hexagonal GaN, Cr substituting for Ga (CrGa), charge +1, spin 1, about C3v symmetry, nucleus: Ga with 4 N at 1.94 to 1.95 Å, 5.52 Å from the atom with the most spin, mean of 3 alike
functional: PBEsol on HSE06 geometries
remark: the sign means little, as η is near 1
⁶⁹Ga nuclear quadrupole coupling eQV_zz/h: 2.71 MHz